amorphous InGaZnO4 of low density (5.24 g/cm³), O atom (neighbours Ga at 1.80 Å (which has 3 O), Zn at 1.90 Å (4 O), In at 2.12 Å (5 O); 2.81 Å from the defect) at an O vacancy holding one H (charge +1; as H on metal; the missing O was bonded to 2 Ga and 1 Zn; nearest metals Ga at 1.8 Å, Ga at 1.9 Å, Zn at 2.6 Å, Zn at 3.0 Å and Zn at 3.2 Å) / LAK on r²SCAN geometries (remark: such values missed their lab check; a learned potential made the glass) / C_Q(¹⁷O): -4.12 MHz / ηQ: 0.62